Simulation summary

formula; symmetry; system; method; remark; result
Rb2Na2ThO4; C2/m; -; DFT-PBEsol; -; "frequency of the lowest Γ-point optical mode (negative values denote imaginary frequencies) 65.41 1/cm; ε∞ (isotropic average) 3.269; zero-frequency electronic refractive index (directional average) 1.808"
InGaAl2N4; P-42m; +1.6% biaxial strain in the (110) plane; WC; -; computed electronic band gap 1.60 eV
Ca2Co3Pt; R-3m, rhombohedral; -; hybrid DFT (HSE06); doubtful: the run may have ended in a false, metastable or unconverged electronic or spin state; frequency of the lowest Γ-point optical mode (negative values denote imaginary frequencies) 98.34 1/cm
BaBePH; P3m1, trigonal; -; AFQMC; -; cohesive energy per atom 3.629 eV atom⁻¹
ordered BeS0.5Se0.5; P-4m2, tetragonal; at 1.5 GPa; SOGGA; -; average volume per atom 15.1 A^3/atom
HfNbC2; R3m, rhombohedral; on the lattice of TiNbC2; hybrid DFT (HSE06); -; frequency of the lowest Γ-point optical mode (negative values denote imaginary frequencies) 168.3 1/cm
Tl2AgRhH6; P-3m1, trigonal; -; HISS; -; computed electronic band gap 2.59 eV
HfAu2; I4/mmm, tetragonal; -; DFT (r2SCAN); -; "density of states within about 0.2 eV of the Fermi energy 0.484 states/eV per atom; Fermi-surface average of vF 3.308 10⁵ m/s"
Ag3AuS2; R-3m; -; DFT (LDA); doubtful: it includes the strain energy of another functional's geometry; formation energy 0.08 eV atom⁻¹
SrMgInAl2; Imm2, orthorhombic; -; DFT (r2SCAN); -; "λ 0.240; mean free path of electrons at 300 K 16.74 nm"
SrLaAgIn; F-43m, cubic; -; r²SCAN-L; -; computed electronic band gap 0.00 eV
InAl2NP2; Cm, monoclinic; -; hybrid DFT (HSE06); -; frequency of the lowest Γ-point optical mode (negative values denote imaginary frequencies) 102.7 1/cm
RbCdSb; P6_3/mmc, hexagonal; -; MACE-MPA-0+D3(BJ) (machine-learned potential); -; "Voigt–Reuss–Hill shear modulus 14.22 GPa; isotropic Young's modulus in the Voigt–Reuss–Hill (VRH) scheme 35.83 GPa; c11 64.43 GPa; c12 30.03 GPa; c13 10.37 GPa; c33 25.89 GPa"
B2 TiCo; -; +4.5% shear strain between [001] and [110]; hybrid DFT (HSE06); -; net magnetic moment μ 0.46 Bohr magnetons per atom
Cs3RbN6Br2; P4, tetragonal; -; r²SCAN+D3(BJ); doubtful; directionally averaged hole effective mass (harmonic mean) 3.225 m_e
CuCNTe; R3m, rhombohedral; -; PBEsol+D3(BJ); -; formation energy 0.49 eV atom⁻¹
TaGe; I4_1/amd, tetragonal; -; optB86b-vdW; -; formation energy 0.01 eV atom⁻¹
Ba2Tl2O5; Ima2, orthorhombic; +2.4% biaxial strain in the (001) plane, other dimensions held; DFT (r2SCAN); -; frequency of the lowest Γ-point optical mode (negative values denote imaginary frequencies) -346.2 1/cm
Zn3Ag; P-6m2, hexagonal; -; r²SCAN+rVV10; -; average volume per atom 14.8 A^3/atom
GaAl2P2As; I-4m2, tetragonal; -; DFT (LDA); doubtful; CBM effective mass 0.33 m_e
SrAu4ZnIn; I-4m2, tetragonal; -; SevenNet-l3i5 (machine-learned potential); -; "Voigt–Reuss–Hill shear modulus 11.97 GPa; isotropic Young's modulus in the Voigt–Reuss–Hill (VRH) scheme 34.18 GPa; c11 93.99 GPa; c12 74.96 GPa; c13 62.37 GPa; c33 124.0 GPa"
Sn2Hg2ZnS5; R3m; -; DFT-PBEsol; -; computed direct band gap 0.302 eV
Zr3Sn; P6_3/mmc, hexagonal; -; DFT (r2SCAN); -; formation energy -0.40 eV atom⁻¹
Zr3As4; I-43d, cubic; -; mBEEF; -; average volume per atom 19.0 A^3/atom